Relaxed structures from a DFT study of randomly placed Ag atoms on Rh sites in Rh (Fm-3m); 12.0 per 100 lattice sites

They can include metastable forms, forms that only their symmetry keeps from distorting, and reference structures, such as a clean host or a free molecule. Many lattices were held, and may come from another functional. Learned potentials proposed many of the starting structures, and made any amorphous part.

A periodic cell (25 Ag and 183 Rh atoms), relaxed in PBEsol with the lattice free:
208
Lattice="3.8142 -9.5202 9.5213 3.8117 -7.6116 -11.42 13.3349 5.706 -0.0002" pbc="T T T"
Rh 5.677 -7.615 -9.533
Rh 11.418 -5.758 -9.498
Ag 7.596 -5.727 -9.523
Rh 9.438 -3.805 -9.52
Rh 13.413 -3.843 -9.484
Rh 17.149 -3.817 -9.514
Rh 15.226 -1.912 -9.469
Rh 15.23 -0.02 -7.651
Ag 5.729 -9.519 -7.606
Rh 9.526 -9.519 -7.603
Rh 3.751 -7.598 -7.637
Rh 7.686 -7.612 -7.604
Rh 11.439 -7.608 -7.608
Rh 17.092 -5.751 -7.635
Rh 5.684 -5.736 -7.569
Rh 9.543 -5.739 -7.587
Rh 13.367 -5.743 -7.598
Ag 11.43 -3.81 -7.617
Rh 15.248 -3.821 -7.602
Rh 13.391 -1.895 -7.585
Rh 7.66 -3.78 -7.548
Rh 7.683 -5.703 -5.755
Rh 5.695 -3.779 -5.755
Ag 5.727 -11.413 -5.727
Rh 9.529 -11.432 -5.702
Rh 7.733 -9.535 -5.674
Rh 11.441 -9.511 -5.723
Ag 5.708 -7.648 -5.686
Rh 9.534 -7.631 -5.696
Rh 13.335 -7.613 -5.704
Rh 17.127 -7.641 -5.701
Rh 11.441 -5.757 -5.679
Rh 3.769 -5.694 -5.738
Rh 15.246 -5.732 -5.691
Rh 9.531 -3.798 -5.687
Rh 13.374 -3.824 -5.693
Rh 17.04 -3.819 -5.679
Rh 7.585 -1.907 -5.692
Rh 11.481 -1.899 -5.7
Rh 15.255 -1.886 -5.694
Rh 13.318 -0.031 -5.715
Rh 7.654 -3.817 -3.901
Rh 5.675 -1.881 -3.881
Rh 9.566 -1.925 -3.876
Rh 9.542 -13.32 -3.782
Rh 7.655 -11.435 -3.81
Rh 11.435 -11.404 -3.819
Rh 15.204 -11.351 -3.765
Rh 5.702 -9.529 -3.767
Rh 9.571 -9.521 -3.827
Rh 13.322 -9.506 -3.814
Rh 17.132 -9.486 -3.812
Rh 3.741 -7.653 -3.76
Rh 7.687 -7.624 -3.8
Rh 11.442 -7.617 -3.8
Rh 15.23 -7.637 -3.838
Rh 19.058 -7.614 -3.807
Ag 5.706 -5.711 -3.817
Rh 9.527 -5.738 -3.832
Rh 13.312 -5.72 -3.836
Rh 17.141 -5.72 -3.81
Rh 3.769 -3.774 -3.807
Rh 11.464 -3.818 -3.849
Rh 15.224 -3.798 -3.815
Rh 13.347 -1.905 -3.821
Rh 7.587 0.02 -3.842
Rh 11.507 -0.003 -3.814
Rh 15.25 -0.019 -3.785
Rh 13.341 1.92 -3.78
Rh 9.489 -15.248 -1.959
Rh 11.461 -13.299 -1.962
Rh 17.163 -11.388 -1.958
Rh 7.628 -13.278 -1.92
Ag 15.251 -13.334 -1.892
Rh 5.678 -11.458 -1.913
Rh 9.566 -11.407 -1.93
Rh 13.276 -11.37 -1.928
Ag 7.64 -9.521 -1.883
Rh 11.404 -9.5 -1.907
Rh 15.253 -9.463 -1.938
Ag 19.079 -9.516 -1.879
Rh 13.314 -7.656 -1.9
Rh 5.717 -7.619 -1.896
Rh 9.57 -7.573 -1.893
Rh 17.145 -7.614 -1.895
Rh 7.655 -5.78 -1.868
Rh 3.754 -5.726 -1.887
Rh 11.482 -5.745 -1.904
Ag 15.217 -5.717 -1.891
Rh 1.926 -3.823 -1.91
Ag 5.723 -3.814 -1.899
Ag 9.54 -3.827 -1.898
Rh 13.3 -3.798 -1.901
Rh 17.168 -3.816 -1.917
Rh 3.793 -1.884 -1.892
Ag 7.602 -1.909 -1.904
Rh 11.533 -1.912 -1.94
Rh 15.197 -1.926 -1.908
Rh 5.675 -0.012 -1.893
Ag 9.551 -0.027 -1.924
Rh 13.342 -0.003 -1.9
Rh 11.475 1.887 -1.932
Rh 13.366 3.783 -1.905
Rh 7.648 -15.253 0.034
Ag 9.558 -13.308 0.003
Rh 7.599 -11.428 0.022
Rh 11.475 -11.376 -0.003
Ag 15.251 -11.414 -0.015
Rh 5.708 -9.54 0.035
Rh 9.553 -9.529 0.036
Rh 13.31 -9.491 0.012
Rh 17.156 -9.489 0.03
Rh 15.227 -7.661 0.027
Ag 3.801 -7.622 0.025
Rh 7.621 -7.596 0.044
Rh 11.433 -7.608 0
Rh 19.063 -7.571 0.038
Rh 5.74 -5.737 0.019
Rh 9.539 -5.739 0.047
Rh 13.307 -5.72 0.035
Rh 17.161 -5.703 0.026
Rh 3.78 -3.826 0.034
Rh 11.497 -3.836 0.046
Rh 15.208 -3.807 0.035
Rh 1.904 -1.915 0.018
Ag 9.539 -1.904 0.022
Rh 13.327 -1.912 0.007
Rh 0.053 -0.006 -0.02
Rh 3.81 -0.039 -0.023
Rh 11.495 0.021 0.039
Rh 15.207 0.011 0.004
Rh 9.54 1.845 0.027
Rh 5.701 1.893 -0.027
Rh 13.375 1.873 0.007
Ag 11.447 3.798 -0.001
Rh 7.592 -3.871 0.105
Rh 5.693 -1.884 0.066
Rh 7.554 0.056 0.065
Rh 7.622 -13.323 1.901
Rh 5.728 -11.381 1.887
Rh 9.528 -11.393 1.92
Rh 13.287 -11.403 1.912
Rh 7.637 -9.514 1.899
Rh 11.41 -9.511 1.875
Rh 15.279 -9.504 1.913
Rh 5.741 -7.622 1.94
Rh 9.526 -7.624 1.918
Rh 13.344 -7.595 1.878
Rh 17.123 -7.613 1.865
Rh 3.813 -5.69 1.928
Rh 7.612 -5.726 1.922
Rh 11.422 -5.722 1.92
Rh 15.246 -5.715 1.877
Rh 1.907 -3.839 1.895
Rh 5.712 -3.809 1.9
Rh 9.52 -3.827 1.926
Rh 13.329 -3.816 1.929
Rh 17.142 -3.838 1.94
Rh 3.825 -1.902 1.885
Rh 7.593 -1.906 1.932
Rh 11.461 -1.9 1.935
Rh 15.205 -1.907 1.932
Rh 5.725 -0.033 1.921
Rh 9.527 0.025 1.936
Rh 13.345 -0.002 1.905
Rh 11.435 1.862 1.93
Rh 13.376 -5.75 3.749
Rh 9.498 -5.682 3.749
Rh 15.241 -3.81 3.739
Rh 7.627 -11.395 3.797
Rh 5.741 -9.531 3.775
Rh 9.525 -9.532 3.777
Ag 13.357 -9.5 3.805
Rh 3.812 -7.575 3.776
Rh 7.587 -7.611 3.786
Rh 11.429 -7.621 3.756
Rh 15.298 -7.583 3.811
Ag 19.021 -7.609 3.792
Rh 5.731 -5.716 3.814
Rh 17.116 -5.705 3.786
Rh 3.884 -3.841 3.779
Rh 7.621 -3.816 3.801
Rh 11.392 -3.776 3.754
Rh 9.518 -1.901 3.803
Rh 13.335 -1.872 3.789
Rh 11.419 -0.018 3.818
Rh 15.239 -0.026 3.774
Rh 5.739 -11.415 5.743
Rh 7.575 -9.544 5.715
Rh 5.762 -7.586 5.708
Ag 9.491 -7.605 5.704
Rh 13.349 -7.582 5.71
Rh 15.245 -5.778 5.717
Rh 3.851 -5.744 5.704
Rh 7.598 -5.666 5.715
Ag 11.417 -5.696 5.717
Rh 9.495 -3.776 5.705
Ag 13.346 -3.807 5.695
Ag 17.141 -3.795 5.694
Rh 11.395 -1.887 5.697
Rh 15.246 -1.824 5.712
Rh 5.737 -9.524 7.634
Rh 11.433 -7.672 7.637
Rh 3.84 -7.586 7.605
Rh 13.379 -5.759 7.621
Rh 9.474 -5.673 7.64
Rh 15.249 -3.801 7.609
Rh 7.591 -7.621 7.651

A periodic cell (25 Ag and 183 Rh atoms), relaxed in PBEsol with the lattice free:
208
Lattice="3.8038 -7.6177 -11.4162 -11.4296 3.8049 -7.6142 7.6231 11.432 -3.8037" pbc="T T T"
Rh -1.913 3.815 -20.935
Rh 0.032 5.647 -20.908
Rh -1.951 1.893 -19.07
Rh 1.878 5.719 -19.06
Ag -7.598 -3.785 -19.003
Rh -5.706 -1.834 -19.038
Rh -3.807 -0.007 -19.019
Rh -3.808 3.814 -19.039
Rh -0.025 3.839 -19.041
Rh -1.909 5.683 -19.002
Rh 0.032 7.624 -19.009
Rh 3.864 1.952 -17.155
Rh 1.935 3.84 -17.19
Rh -5.719 -3.804 -17.051
Rh -3.834 -1.877 -17.108
Rh -7.585 -1.848 -17.082
Rh -5.713 0.009 -17.116
Rh -1.939 -0.027 -17.127
Ag 1.882 0.012 -17.115
Rh -3.793 1.894 -17.119
Ag -0.042 1.907 -17.144
Rh -1.981 3.842 -17.15
Rh 5.743 3.812 -17.118
Rh -3.825 5.719 -17.123
Rh 0.013 5.722 -17.149
Ag 3.812 5.727 -17.126
Rh -1.89 7.606 -17.147
Rh 1.876 7.645 -17.109
Rh 0.001 9.528 -17.122
Rh -3.816 -3.781 -15.253
Rh -1.949 -1.906 -15.252
Rh -0.027 7.594 -15.251
Rh 1.89 9.546 -15.255
Rh -0.015 -3.811 -15.222
Rh -5.718 -1.893 -15.21
Rh 1.895 -1.911 -15.243
Rh -7.623 0.011 -15.224
Rh -3.827 -0.014 -15.218
Rh -0.083 -0.043 -15.178
Rh 3.874 -0.009 -15.213
Rh -5.678 1.872 -15.219
Rh -1.99 1.871 -15.2
Ag 1.902 1.912 -15.196
Rh 5.712 1.902 -15.219
Rh -3.82 3.809 -15.228
Ag -0.035 3.807 -15.213
Rh 3.831 3.802 -15.199
Rh 7.606 3.813 -15.247
Rh -5.673 5.742 -15.206
Rh -1.948 5.747 -15.229
Rh 1.893 5.71 -15.222
Rh 5.736 5.713 -15.184
Rh -3.799 7.628 -15.208
Rh 3.809 7.658 -15.224
Rh -1.876 9.48 -15.234
Rh 3.821 5.69 -13.357
Rh 7.639 5.706 -13.366
Rh 5.669 7.661 -13.375
Rh -0.029 -5.695 -13.331
Rh 1.896 -3.858 -13.336
Rh -1.921 -3.806 -13.329
Rh -3.818 -1.923 -13.327
Ag -0.002 -1.932 -13.295
Ag 3.818 -1.92 -13.305
Rh -9.456 -0.006 -13.331
Rh -5.726 -0.006 -13.327
Rh -1.963 -0.005 -13.309
Rh 1.909 -0.017 -13.33
Rh 5.754 0.015 -13.301
Rh -7.613 1.877 -13.303
Rh -3.83 1.901 -13.313
Rh -0.089 1.851 -13.288
Rh 3.889 1.877 -13.321
Rh 7.596 1.894 -13.313
Rh -5.681 3.808 -13.29
Rh -1.967 3.808 -13.299
Rh 5.729 3.771 -13.347
Ag 9.542 3.805 -13.318
Rh 1.938 3.87 -13.299
Rh -3.821 5.729 -13.335
Rh -0.045 5.73 -13.29
Rh -5.702 7.644 -13.308
Rh -1.898 7.625 -13.325
Ag 1.897 7.638 -13.301
Rh -3.774 9.465 -13.292
Rh -0.043 9.556 -13.33
Rh -1.892 11.432 -13.298
Rh 1.873 -5.65 -11.452
Rh -3.837 -0.031 -11.456
Rh -5.743 1.883 -11.452
Rh -1.925 1.909 -11.464
Rh -0.044 3.836 -11.498
Rh 1.95 5.65 -11.455
Rh -1.942 5.72 -11.459
Rh -0.015 -3.835 -11.369
Rh 3.816 -3.842 -11.384
Rh -1.955 -1.913 -11.403
Rh 1.918 -1.902 -11.356
Rh 5.763 -1.908 -11.381
Rh -7.643 -0.014 -11.418
Rh -0.047 -0.036 -11.424
Rh 3.852 0.001 -11.381
Rh -9.491 1.935 -11.425
Ag 1.9 1.896 -11.435
Rh 5.722 1.92 -11.406
Rh -7.582 3.787 -11.429
Rh -3.833 3.843 -11.437
Rh 3.832 3.796 -11.43
Rh 7.638 3.789 -11.388
Rh -5.727 5.716 -11.431
Ag 5.732 5.704 -11.43
Rh 9.542 5.714 -11.386
Rh -3.807 7.613 -11.407
Ag 7.614 7.626 -11.413
Rh -0.084 7.659 -11.45
Rh 3.85 7.654 -11.416
Rh -5.7 9.506 -11.38
Rh -1.925 9.531 -11.417
Rh 1.884 9.6 -11.42
Rh -3.788 11.426 -11.4
Rh -0.005 11.432 -11.417
Rh -1.897 13.274 -11.404
Rh -0.009 -1.87 -9.555
Rh -9.507 3.799 -9.551
Ag 1.888 7.622 -9.55
Rh 1.932 -3.812 -9.536
Rh -3.802 -1.867 -9.517
Rh 3.822 -1.934 -9.544
Rh -1.911 -0.056 -9.519
Rh -5.766 -0.043 -9.531
Rh 1.919 -0.048 -9.503
Rh 5.764 -0.002 -9.543
Rh -7.611 1.877 -9.544
Ag -3.832 1.876 -9.518
Ag -0.006 1.919 -9.518
Rh 3.84 1.915 -9.512
Rh -5.724 3.834 -9.54
Rh -2.001 3.828 -9.547
Rh 2.009 3.837 -9.52
Rh 5.725 3.776 -9.489
Rh -7.594 5.739 -9.517
Rh -3.814 5.714 -9.532
Ag -0.005 5.708 -9.527
Rh 3.81 5.692 -9.499
Rh 7.657 5.654 -9.481
Rh -5.71 7.617 -9.526
Rh 5.637 7.614 -9.504
Rh -1.928 7.66 -9.502
Rh -3.813 9.538 -9.496
Rh -0.037 9.541 -9.529
Rh 3.8 9.574 -9.52
Rh -1.902 11.427 -9.518
Rh 1.867 11.394 -9.508
Rh 0.012 13.316 -9.475
Rh -3.841 7.598 -7.687
Rh -1.882 9.555 -7.653
Rh -1.931 -1.879 -7.594
Rh 1.925 -1.906 -7.605
Rh -3.819 -0.057 -7.618
Rh 0.021 -0.02 -7.584
Ag 3.86 -0.008 -7.609
Rh -5.76 1.875 -7.615
Rh -1.916 1.88 -7.593
Rh 1.957 1.905 -7.575
Ag -7.642 3.812 -7.604
Ag 0 3.822 -7.618
Rh 3.821 3.786 -7.607
Rh -3.828 3.859 -7.621
Rh -5.693 5.746 -7.619
Rh -1.966 5.723 -7.613
Rh 5.692 5.654 -7.65
Rh -0.001 7.645 -7.576
Rh 3.78 7.601 -7.623
Ag 7.641 7.619 -7.634
Ag 5.71 9.531 -7.589
Rh 1.926 9.551 -7.591
Rh 0.009 11.399 -7.634
Rh 3.789 11.443 -7.583
Rh 1.972 5.716 -7.541
Rh 0.037 -1.851 -5.739
Rh -1.881 -0.009 -5.729
Rh 1.905 -0.019 -5.712
Ag -3.813 1.896 -5.724
Rh -0.043 1.874 -5.721
Rh 3.851 1.942 -5.704
Rh -5.728 3.823 -5.69
Rh 1.938 3.829 -5.698
Rh -1.912 3.858 -5.69
Rh -3.863 5.684 -5.702
Rh 0.038 5.719 -5.686
Rh 3.811 5.68 -5.686
Rh 1.921 7.619 -5.722
Ag 5.722 7.598 -5.712
Rh 3.751 9.551 -5.662
Rh 7.698 9.567 -5.662
Rh 5.699 11.451 -5.688
Rh 0.007 -0.015 -3.786
Rh -5.714 1.897 -3.815
Rh -1.871 1.888 -3.784
Ag 1.912 1.918 -3.821
Rh -0.026 3.813 -3.847
Rh 3.855 3.847 -3.791
Rh 1.958 5.708 -3.82
Rh 3.791 7.622 -3.777
Rh 5.7 9.491 -3.814
Rh -0.013 1.944 -1.901
Rh 1.946 3.812 -1.879
Rh 3.811 5.715 -1.905

A periodic cell (25 Ag and 183 Rh atoms), relaxed in PBEsol with the lattice free:
208
Lattice="-0.0004 7.619 11.427 0.0002 -11.4254 7.6159 15.2296 -0.0004 -0.0002" pbc="T T T"
Rh 3.85 -0.009 0.028
Rh 15.199 0.014 0.025
Rh 3.841 -1.897 1.895
Ag 7.621 -1.895 1.904
Ag 11.386 -1.883 1.886
Rh 15.219 -1.859 1.883
Rh 1.894 0.016 1.888
Rh 5.713 0.048 1.904
Rh 13.327 0.039 1.904
Rh 9.518 0.063 1.903
Rh 5.752 -5.691 3.805
Rh 3.809 -3.815 3.789
Rh 11.426 -3.817 3.849
Ag 15.228 -3.792 3.789
Rh 1.98 -1.873 3.767
Rh 5.684 -1.901 3.831
Rh 13.276 -1.881 3.795
Rh 0.004 0.005 3.781
Rh 3.82 -0.005 3.803
Rh 7.616 0.029 3.83
Rh 11.418 0.034 3.846
Rh 5.713 1.867 3.83
Rh 9.527 1.897 3.822
Rh 13.316 1.898 3.815
Rh 7.591 -3.835 3.884
Rh 9.507 -1.872 3.906
Rh 1.907 1.889 3.855
Rh 1.946 -7.688 5.695
Rh 13.269 -7.685 5.712
Rh 5.732 -7.626 5.742
Rh 9.523 -7.621 5.705
Rh 7.604 -5.757 5.69
Ag 0.02 -5.707 5.729
Rh 3.792 -5.698 5.717
Rh 2.011 -3.791 5.726
Rh 5.676 -3.801 5.67
Rh 9.538 -3.819 5.667
Ag -0.001 -1.925 5.696
Rh 3.812 -1.877 5.733
Rh 7.616 -1.867 5.681
Rh 11.418 -1.907 5.685
Rh 1.921 -0.002 5.691
Rh 5.719 -0.001 5.712
Rh 9.489 0.013 5.701
Rh 13.328 0.023 5.683
Rh 3.844 1.865 5.655
Rh 7.62 1.902 5.722
Rh 11.414 1.939 5.695
Rh 15.192 1.884 5.692
Rh 9.529 3.799 5.726
Rh 13.32 3.808 5.72
Rh 11.406 -5.731 5.757
Rh 13.228 -3.777 5.778
Rh 3.789 -7.631 7.538
Rh 7.644 -7.649 7.546
Rh 5.658 -5.718 7.549
Rh 1.947 -9.566 7.609
Rh 5.713 -9.549 7.587
Rh 9.517 -9.522 7.605
Rh 13.294 -9.546 7.62
Rh 11.432 -7.654 7.585
Ag 0.014 -7.624 7.625
Rh 9.541 -5.752 7.563
Rh 13.277 -5.69 7.616
Rh 1.985 -5.621 7.636
Rh 3.859 -3.803 7.583
Ag 7.609 -3.817 7.594
Rh 11.369 -3.762 7.603
Rh 1.912 -1.876 7.603
Rh 5.726 -1.862 7.579
Rh 9.499 -1.883 7.637
Rh 3.842 0.022 7.6
Rh 7.622 0.009 7.623
Ag 11.417 0.024 7.608
Rh 15.178 -0.03 7.609
Ag 1.897 1.902 7.63
Rh 5.746 1.879 7.619
Rh 9.489 1.944 7.621
Rh 13.333 1.938 7.589
Ag 3.825 3.795 7.617
Rh 7.592 3.805 7.611
Rh 11.413 3.808 7.608
Rh 15.208 3.869 7.578
Rh 15.224 -3.811 7.665
Rh 13.317 -1.92 7.654
Rh 3.805 -9.591 9.518
Rh 7.64 -9.556 9.531
Rh 11.418 -9.516 9.528
Rh 9.492 -7.696 9.523
Ag 1.931 -7.616 9.535
Ag 5.702 -7.631 9.518
Ag 7.625 -5.731 9.522
Ag 11.392 -5.737 9.534
Rh 15.155 -5.657 9.51
Rh 3.862 -5.631 9.503
Rh 1.878 -3.808 9.506
Rh 9.538 -3.772 9.535
Rh 13.325 -3.805 9.5
Rh 0.047 -1.882 9.488
Ag 3.827 -1.903 9.532
Rh 7.581 -1.894 9.524
Rh 11.408 -1.927 9.497
Rh 5.753 0.031 9.519
Rh 9.487 0.032 9.52
Rh 13.311 0.008 9.515
Rh 7.618 1.922 9.519
Rh 11.428 1.938 9.54
Ag 15.222 1.943 9.53
Rh 5.736 3.81 9.548
Rh 9.515 3.81 9.53
Rh 13.292 3.841 9.518
Rh 3.851 5.716 9.546
Rh 7.607 5.709 9.53
Rh 11.419 5.687 9.543
Rh 15.191 5.672 9.526
Rh 15.207 -9.576 9.553
Rh 13.332 -7.653 9.553
Rh 5.704 -3.806 9.561
Rh 1.916 -0.031 9.571
Rh 3.838 1.867 9.582
Rh 1.913 3.901 9.585
Rh 9.512 5.751 11.327
Rh 15.154 -7.644 11.442
Ag 1.905 -5.709 11.424
Rh 15.218 -3.807 11.442
Rh 1.87 -1.944 11.433
Ag 9.515 -1.88 11.446
Ag 13.302 -1.904 11.415
Rh 3.857 0.022 11.438
Rh 7.584 0.035 11.427
Rh 15.223 -0.003 11.409
Rh 11.415 0.063 11.412
Rh 1.941 1.94 11.409
Rh 5.715 1.917 11.432
Rh 9.509 1.872 11.396
Rh 3.829 3.82 11.403
Rh 7.598 3.782 11.368
Rh 11.44 3.791 11.37
Rh 5.696 5.726 11.41
Rh 13.344 5.725 11.408
Rh 3.85 -7.644 11.51
Rh 7.656 -7.648 11.495
Rh 11.412 -7.643 11.452
Rh 5.673 -5.702 11.489
Rh 9.507 -5.712 11.498
Rh 13.353 -5.709 11.454
Rh 3.84 -3.807 11.463
Rh 7.596 -3.813 11.454
Rh 11.407 -3.844 11.471
Rh 5.762 -1.9 11.46
Rh 13.296 1.897 11.465
Rh 15.224 3.85 11.475
Rh 1.911 5.7 11.477
Rh 1.869 -7.625 13.293
Rh 5.743 -7.626 13.303
Rh 7.613 -5.719 13.328
Rh 11.42 -5.74 13.303
Rh 15.201 -5.706 13.348
Rh 5.73 -3.817 13.345
Rh 9.488 -3.837 13.343
Rh 13.323 -3.837 13.325
Rh 3.853 -1.96 13.288
Rh 15.212 -1.933 13.344
Ag 1.923 -0.006 13.313
Rh 5.741 0.003 13.3
Rh 13.33 0.003 13.326
Rh 0.021 1.905 13.264
Rh 7.577 1.889 13.321
Rh 11.416 1.895 13.31
Rh 3.846 1.977 13.298
Rh 1.948 3.818 13.308
Rh 5.713 3.798 13.33
Ag 9.5 3.809 13.327
Rh 13.298 3.822 13.27
Rh 3.831 -5.685 13.354
Rh 1.91 -3.772 13.368
Rh 7.593 -1.897 13.362
Rh 11.412 -1.882 13.366
Rh 9.516 0.052 13.367
Rh 1.873 -5.736 15.194
Rh 5.764 -5.685 15.242
Rh 9.477 -5.749 15.238
Rh 13.333 -5.74 15.235
Rh 3.839 -3.81 15.208
Rh 7.632 -3.807 15.247
Rh 15.179 -3.819 15.203
Rh 1.885 -1.952 15.238
Rh 5.742 -1.945 15.233
Rh 9.474 -1.884 15.217
Rh 13.357 -1.868 15.213
Rh 11.375 -0.051 15.236
Rh 0.035 -0.048 15.241
Ag 3.84 -0.01 15.212
Rh 7.591 -0.007 15.238
Rh 1.925 1.933 15.215
Ag 13.323 1.891 15.242
Ag 11.421 -3.816 15.25
Rh 9.527 1.873 15.254
Ag 1.894 -3.849 17.136
Rh 5.7 -3.818 17.132
Rh 9.491 -3.802 17.15
Rh 7.62 -1.908 17.126
Rh 15.19 -1.91 17.119
Rh 13.362 -3.811 17.17
Rh 3.845 -1.93 17.151
Rh 11.409 -1.896 17.154
Rh 7.617 -3.775 19.004
Rh 11.414 -3.779 18.993
